Simulation summary

hydroxylated wurtzite ZnO(10-10), with 3.0 terminal OH, 3.0 bridging OH and 3.0 H2O per nm², etch step *Zn + *OH + HF(g) → *Zn-F + H2O(g) (HF turning OH into H2O), simulation cell of 1.34 nm²
functional: HSE06-D3(BJ)//r2SCAN+rVV10
E_LUMO − E_vac of the slab (after the step, any gaseous product desorbed): -3.97 eV

Ti5Si3 (titanium silicide) [P63/mcm, No. 193], V_Ti–S complex, vacancy-trapped S, energetically preferred among inequivalent Ti sites, 5 Ti nearest neighbours, vacancy creation counted, S source H2S with H2 evolved, extracted Ti to the pure element
functional: r2SCAN+rVV10 on rescaled r2SCAN geometries
remark: not checked against measurements; a site further from the vacancy may bind it more
solution energy without ZPE correction: 0.35 eV
energy of solution corrected for zero-point vibrations using r2SCAN frequencies: 0.27 eV

adsorbate-free (100) surface of Si0.5Ge0.5 with p(2×2)-ordered tilted dimers, Cl atom (bonded to Si of the surface) of reacted TiCl4 (split into Cl3Ti (on Ge and Si) and Cl (on Si)), surface coverage 0.82 nm⁻²
functional: r2SCAN+rVV10
remark: one random arrangement of the alloy; other products may be lower
bond length between adsorbate Cl and surface Si: 2.09 Å
height h above the top non-H atom of the adsorbate-free slab: 1.5 Å

α-cristobalite SiO2(101) surface with 4.9 single silanol groups per nm², C atom (in a molecule with no bond to the surface; bonded to 3 H and C) of intact adsorbed HNEtMe, surface coverage 0.61 nm⁻²
functional: r2SCAN ΔSCF on r2SCAN+rVV10 geometries
remark: not checked against measurements; at best metastable, as a reacted form is lower
core-level C 1s binding-energy shift (relative to C bonded to 3 H and C in gaseous HNEtMe): -0.24 eV
initial-state part of the C 1s shift (relative to C bonded to 3 H and C in gaseous HNEtMe): 0.55 eV
final-state (screening) part of the C 1s shift (relative to C bonded to 3 H and C in gaseous HNEtMe): -0.79 eV

m-HfO2, Sr–Ta complex (Sr_{Hf}–Ta_{Hf}), charge -1, atom: O with 1 Ta at 1.94 Å, 1 Hf at 1.99 Å and 1 Sr at 2.28 Å, 1.9 Å from the defect
functional: PBEsol ΔSCF on r2SCAN geometries
remark: such values missed their lab check
O 1s binding energy shift with respect to the corresponding site in the pristine bulk: -0.25 eV
O 1s core-level binding energy shift relative to the average over O sites in the perfect crystal: -0.49 eV

HfZrO4 (hafnium zirconium oxide) [Pc, No. 7], substitutional Cr on the Hf site, polar orthorhombic phase, Hf and Zr in alternate (001) planes, charge 0, spin 1, about C1 symmetry, nucleus: O with 1 Cr at 2.12 Å, 2 Zr at 2.14 to 2.34 Å and 1 Hf at 2.25 Å, 2.12 Å from the atom with the most spin
functional: HSE06 hybrid DFT
a_iso(¹⁷O): 2.22 MHz
¹⁷O dipolar hyperfine coupling T (A∥ = a_iso + 2T): 1.49 MHz
oxygen-17 quadrupole coupling constant (QCC): -1.80 MHz
EFG asymmetry parameter η: 0.71
local spin population from Voronoi analysis: 0.004 electrons
l = 0 projected spin population in the atom's PAW sphere: -0.001 electrons

single Ge atom adsorbed on Ag(111)
functional: DFT (PBEsol)
remark: the same calculation in r2SCAN+rVV10 missed its lab check on barriers
activation energy for adatom hopping along the easiest direction: 0.090 eV
surface exchange barrier: 0.816 eV

clean Al(111) surface after addition of 10.9 Cl/nm², recoil ejection of AlCl from the surface, kick along the outward normal to the group fragment of 1 Al and 1 Cl as a whole with ligands that it shared with its neighbours, which has 7 Al-Al and 1 Cl-Al bonds to the surface and whose Al lies 5.66 Å below the highest atom, 0.83 nm² cell at 0 K, one trajectory after a recoil of 3.125 eV
functional: r2SCAN molecular dynamics
increase in potential energy at t = 17.06 fs: 0.44 eV
increase in potential energy at t = 36.17 fs: 0.89 eV
increase in potential energy at t = 57.13 fs: 1.17 eV
increase in potential energy at t = 81.34 fs: 1.37 eV
increase in potential energy at t = 111.74 fs: 1.63 eV
increase in potential energy at t = 145.71 fs: 1.81 eV

anatase TiO2(001) hydroxylated to 4.7 terminal OH groups/nm², Si atom (in C4H12NSi; bonded to 2 H and N, and to O of the surface) of the adsorbed product of the step O-H* + SiH2(NEt2)2 → O-SiH2(NEt2)* + HNEt2, surface coverage 0.78 nm⁻²
functional: r2SCAN ΔSCF on r2SCAN+rVV10 geometries
remark: its lab check passed, but had no case like this; the real surface's full reconstruction is left out; the product may have lower forms
Si 2p3/2 binding energy (referenced to the vacuum level of the adsorbate-free surface, calibrated to one measured line): 106.31 eV

clean iridium (111) surface, ordered monolayer of the thiol C11H25NS (R-SH → RS* + ½ H2, R = 11-aminoundecyl), 3.93 molecules/nm², 1 per cell
functional: rev-vdW-DF2
gauche defect count of the molecular tails: 0 per cell
average number of bonds anchoring the adsorbate to the surface: 3 per molecule
average length of the bonds between the molecule's sulfur and surface iridium: 2.56 Å

a-GaZnO (Ga:Zn = 1:1), O atom (of a hydroxyl; neighbours Ga at 1.85 Å (which has 4 O), Zn at 1.97 Å (4 O); H at 0.971 Å; 0.97 Å from the defect) at interstitial H (charge +1; as a hydroxyl; nearest metals Ga at 2.4 Å, Zn at 2.6 Å, Ga at 2.7 Å, Zn at 2.9 Å and Ga at 3.1 Å)
functional: LAK with a full core hole on r2SCAN geometries
remark: such values missed their lab check; a learned potential made the glass
O K-edge onset energy relative to that of the same atom in the defect-free cell: 2.10 eV
O K-edge XAS centroid shift vs. the same atom in the defect-free structure: 0.73 eV

pristine Rh(111), band of the rock of CH3 bonded to C (mixed with the twist of CH2 bonded to C and two Rh; the 3rd highest in wavenumber of 3 such; one mode per cell) at the reacting site before the step Et* + H* → C2H6 (earlier: C2H6 dissociates at a bond to H), in-plane cell area of 1.0 nm²
functional: DFT (PBEsol)
remark: not checked against measurements
per-cell infrared absorption intensity for light polarized normal to the surface: 0.0 km/mol

a-InGaZnO (In:Ga:Zn = 2:3:1), O atom (bonded to 1 In, 1 Ga and 1 Zn; 2.04 Å from the defect) at interstitial H (charge +1; as a hydroxyl; nearest metals In at 2.5 Å, In at 2.6 Å, In at 2.8 Å, In at 2.9 Å and Ga at 3.1 Å)
functional: HSE06 on r2SCAN geometries
remark: such values missed their lab check; a learned potential made the glass
nuclear quadrupole coupling constant C_Q of ¹⁷O: 3.05 MHz

H_i in a-In-Hf-O (In:Hf = 5:1)
functional: HSE06 + transition-state theory with r2SCAN prefactors
remark: a learned potential made the glass; the activation energy is too high, to judge by measurements on In-Ga-Zn oxides
sample-to-sample spread (σ) of the diffusion activation energy E_a, q = +1, over 100–400 °C: 0.22 eV

amorphous In-Zn oxide (In:Zn = 1:5), O atom (bonded to 4 Zn; to 5 Zn without the defect; 3.40 Å from the defect) at an O vacancy holding one H (charge +1; as H on metal; the missing O was bonded to 4 Zn; nearest metals Zn at 1.9 Å, Zn at 2.0 Å, Zn at 2.1 Å, Zn at 3.1 Å and Zn at 3.1 Å)
functional: LAK on r2SCAN geometries
remark: such values missed their lab check; a learned potential made the glass; the sign means little, as η is near 1
nuclear quadrupole coupling constant C_Q of ¹⁷O: -2.65 MHz

O vacancy near the interface of a-Al2O3 on ML MoS2, 2.1 Å into the amorphous Al2O3 from interface 1, total charge 0, reaction: the O vacancy + H2 → 2 H on its cations
functional: RPBE + transition-state theory with a kT/h prefactor
remark: one path at one site in one model; may include a change elsewhere in the stack; not checked against measurements
log10(k_forward [s⁻¹]), ZPE included, at 125 °C: 6.3
log10(k_forward [s⁻¹]), ZPE included, at 400 °C: 9.2
common logarithm of the zero-point-corrected back-reaction rate in s⁻¹ at 125 °C: -2.4
common logarithm of the zero-point-corrected back-reaction rate in s⁻¹ at 400 °C: 4.1

capacitor stack at 0 V (film: wurtzite Al0.86Sc0.14N (0001), both electrodes: N-terminated MoN (0001)), 8 cation layers thick, ordered alloy with zigzag minority-cation chains, NiAs-type MoN strained to match the film, abrupt interfaces, single domain
functional: LDA on r2SCAN+rVV10 geometries
remark: the same calculation in HSE06 missed its lab check; an electrode reconstructed; sensitive to spin
electron injection barrier at the electrode from which the polarization points away: 2.31 eV
electron barrier height for polarization directed toward the interface: 2.97 eV
hole SBH at the interface on the tail side of the polarization vector: 1.05 eV
hole barrier height for polarization directed toward the interface: 0.39 eV

saddle point on the gas-phase oxygen-transfer path from PtCl2(CO)2 + N2O to PtOCl2(CO)2 + N2, on the S = 1 surface
functional: ωB97X-D3(BJ)
imaginary frequency magnitude: 738 cm-1
Hirshfeld fragment charge (first reactant): 0.19 e
N_α − N_β on the first reactant fragment: 1.39

amorphous In-Ga oxide (In:Ga = 2:1), Ga atom (neighbours O at 1.80, 1.84, 1.86 and 1.94 Å; nearest metal In at 3.11 Å; 3.66 Å from the defect) at an O vacancy (charge +2; the missing O was bonded to 4 In; nearest metals In at 1.8 Å, In at 2.3 Å, In at 2.5 Å, In at 2.8 Å and Ga at 3.5 Å)
functional: LAK on r2SCAN geometries
remark: such values missed their lab check; a learned potential made the glass; includes a lasting rearrangement of the glass
nuclear quadrupole coupling constant C_Q of ⁷¹Ga: -20.1 MHz
EFG asymmetry parameter η: 0.83

Ru [P63/mmc, No. 194], pair of off-center substitutional Cl atoms on Ru sites, 96-site cell, d = 2.81 Å (sites 2.65 Å apart), no host neighbours in common, CN(Cl–Ru) = 4 for each Cl
functional: r2SCAN meta-GGA
remark: this method missed its lab check on indium's pairs in Cu and Ag; may include binding to the vacancy beside Cl
binding energy (positive for attraction): 1.209 eV

N on O's site near the interface of SiO2 on Si3N4, 0.3 Å into the amorphous Si3N4 from interface 2, at a site bonded to 2 Si
functional: HISS
remark: one site in one model; the glass itself may hold the carrier; the same calculation in HSE06 missed its lab check
Fermi level above the amorphous Si3N4 VBM at which charge states +1 and 0 have equal formation energy: 0.73 eV

gaseous LaCp2(SH), name: bis(cyclopentadienyl)(sulfanyl)lanthanum
functional: binary-encounter-Bethe (BEB) theory on G0W0 levels//ωB97X-D3(BJ)
remark: not checked against measurements
σ_max (total electron-impact ionization): 34.8 Å²
electron energy E_max at peak ionization cross section: 67 eV

4H-SiC(0001), with one OH on each top Si atom, ordered monolayer of the aminosilane C10H16F9NSi (O-H* + R-SiMe2(NMe2) → O-SiMe2R* + HNMe2, R = 1H,1H,2H,2H-perfluorohexyl), 3.05 molecules per nm², 1 per cell
functional: rev-vdW-DF2
remark: not checked against measurements; on the hexagonally stacked one of this polytype's two terraces
average reaction energy per adsorbate (uncoated surface and gas as reference, negative = favourable): -0.56 eV
grafting energy per unit area from the vapour onto the ungrafted surface (negative = favourable): -1.7 eV/nm²

wurtzite AlN [P63mc], C on N's site next to a vacancy of Al, net spin 1 μB at charge +3 and 0 μB at charge +2
functional: r2SCAN meta-GGA
remark: it has rearranged away from the named sites; the same atoms are lower as another defect; an unsure charge correction
mass-weighted structural difference ΔQ = (Σ m_i ΔR_i²)^½ between charge states +3 and +2: 2.03 amu^½ Å
maximum displacement of any atom between the q = +3 and q = +2 geometries: 0.28 Å